When the bond scission of adsorbed CCHCHCHCCHC that gives CCHCCHCHCC* and H* on ruthenium (10-11) is calculated with rev-vdW-DF2 (remark: not checked against measurements), the ΔE of reaction with adsorbates at infinite separation is 0.11 eV. When the reaction Si-O + NH3 → Si-NH2 + H-O of one molecule with one Si-O bond in amorphous silicon oxycarbide with 9% C and no H (modelled as Si42C10O64) (at one 1.67 Å bond picked for a low transition state, with the attacked Si bonded to 4 O, and the leaving O to 2 Si at an angle of 158° to the bond) is calculated with r²SCAN+rVV10 (remark: this method missed its lab check on reaction energies; the glass is a bond-switching model), the energy of reaction from the separated gas molecule and glass, negative when energetically favored is -0.73 eV. When the reaction Ta(NH2)Br* → Ta(HBr)(NH)* on N-terminated ε-TaN(10-11) is calculated with RPBE//rev-vdW-DF2 (remark: this method puts whole depositions too far uphill), the ΔE of reaction with adsorbates at infinite separation is 2.15 eV. We ran rev-vdW-DF2//r²SCAN+rVV10 on the reaction SiH2(g) → SiH2* (addition to dangling bonds; the Si atom bridges the two sites) at the two atoms of one dimer (bare Ge and bare Ge) on otherwise H-covered Si(001)-2×1 (2.36 nm² cell) (remark: not checked against measurements; a structure isn't fully relaxed) and found that its reaction energy for the lowest-energy site found, from separated reactants to product is -2.98 eV. When C2H4* → CH2CH* + H* on Ir(111) precovered with 7.8 CH/nm² (1.03 nm² surface supercell) is calculated with r²SCAN+rVV10//rev-vdW-DF2 (remark: not checked against measurements), the ΔE of reaction with adsorbates at infinite separation is -0.04 eV. When the reaction N-H* + MoCl5 → N-MoCl4* + HCl at a full inhibitor layer of acetic acid (bound by AcOH + NH2* → C2H3O2* + NH3; 4.3 per nm²) on amorphous Si3N4, surface groups: 4.3 NH2/nm² + 4.3 NH/nm² (1.16 nm² surface unit cell) is calculated with r²SCAN+rVV10 (remark: not checked against measurements; its edge-sharing tetrahedra may be unusually reactive; one patch of a glass that a learned potential made; the slab has a lower form), the E(separated products) − E(separated reactants) is -0.23 eV. When the reaction Hf(MeCp)2Me(OMe) → Hf(MeCp)2(OMe)* + Me* (Hf(MeCp)2Me(OMe) = methoxo(methyl)bis(methylcyclopentadienyl)hafnium) on amorphous WO3 with 4.1 OH per nm² (a model of tungsten's native oxide) (1.46 nm² cell) is calculated with rev-vdW-DF2//r²SCAN+rVV10 (remark: not checked against measurements; one patch of a glass that a learned potential made), the energy change of reaction from isolated reactants to adsorbed products is -1.72 eV. When the ligand transfer O* + SF4 → O-SF3* + F*, which hands F to a top Co atom (originally bonded to 5 O) on clean CoO(100) slab (surface unit cell of 1.42 nm²) is calculated with rev-vdW-DF2//r²SCAN+rVV10 (remark: not checked against measurements), the reaction energy ΔE_r from the isolated reactants to the product is -1.26 eV and the energy of reaction at the most stable site found, referenced to the separated reactants is -1.66 eV. When the etch step HBr(g) → Br (on 1 Hf) + H (on 1 O) (HBr splitting its H-Br bond, starting over Hf and O) on hydroxylated (-111) facet of monoclinic HfO2 carrying 2.3 terminal OH per nm², 2.3 bridging OH per nm² and 2.3 H2O per nm² (surface unit cell of 1.31 nm²) is calculated with r²SCAN+rVV10 (remark: not checked against measurements), the reaction energy ΔE_r from the isolated reactants to the product is -1.64 eV and the relative energy of the most energetically favourable product found for the same dissociation (separated reactants taken as zero, bonding possibly unlike that in the equation) is -1.70 eV. When the surface reaction CH2C(O)CHC(CH)O* + O* ⟶ CH2C(O)CHC(C)O* + OH* on the Rh(211) slab is calculated with optB88-vdW//rev-vdW-DF2 (remark: not checked against measurements), the ΔE of reaction with adsorbates at infinite separation is -0.31 eV. When the bond scission of adsorbed SiH2F2 that gives SiH2F* and F* on molybdenum (321) is calculated with optB88-vdW//rev-vdW-DF2 (remark: not checked against measurements), the ΔE of reaction with adsorbates at infinite separation is -1.07 eV. When O loss from adsorbed MoON to give MoN* and O* on β-Mo2N(001) with Mo/N termination is calculated with optB88-vdW//rev-vdW-DF2 (remark: this method puts whole depositions too far uphill), the ΔE of reaction with adsorbates at infinite separation is 0.82 eV. We ran r²SCAN+rVV10 on the reaction Ru(CO)3(tmm·H)* + H2 → RuH(CO)3(tmm·H)* + H* (with that H on an atom that held the fragment) on amorphous SiO2 with 4.1 OH per nm², carrying the product of O-H* + Ru(tmm)(CO)3 → O-Ru(CO)3(tmm·H)* (1.45 nm² cell) (remark: not checked against measurements; a product has no bond to the surface, and might desorb; one patch of a glass that a learned potential made; other bonds change too; the slab has a lower form) and found that its energy change of reaction from isolated reactants to adsorbed products is -0.40 eV. When the carbon-depositing step CHC* → CH* + C* on aluminum-terminated Al3Ta(110) is calculated with r²SCAN+rVV10//rev-vdW-DF2 (remark: not checked against measurements), the ΔE of reaction with adsorbates at infinite separation is 0.86 eV. We ran r²SCAN+rVV10//rev-vdW-DF2 on the surface reaction SiIN(C(CH3)(NCH(CH3)2))(CH(CH3)2)(ads) → iPr-AMD(ads) + SiI(ads) on δ-Ni2Si(100) with Ni termination (lattice parameters b < a < c) (iPr-amd: N,N'-diisopropylacetamidinate) (remark: not checked against measurements; a bond is so stretched that an adsorbate may be little more than its pieces) and found that its ΔE of reaction with adsorbates at infinite separation is 0.01 eV. We ran optB88-vdW//rev-vdW-DF2 on CHNH* → CH* + NH* on Al/Sc-terminated Al3Sc(111) (remark: not checked against measurements) and found that its ΔE of reaction with adsorbates at infinite separation is -0.89 eV.